DFT results

Crystal & System & Method & Remark & out-of-plane IR intensity per cell [km/mol] \\
\hline
(101) surface of α-cristobalite SiO2 with 4.9 Q³ silanols/nm² & band of the O-H stretch of weakly hydrogen-bonded OH bonded to Si (the lower in wavenumber of 2 such; one mode per cell) at the reacting site before the step O-H* + SiH3(NiPr2) → O-SiH3* + HNiPr2, computational cell 1.6 nm² in area & PBEsol & not checked against measurements & 15 \\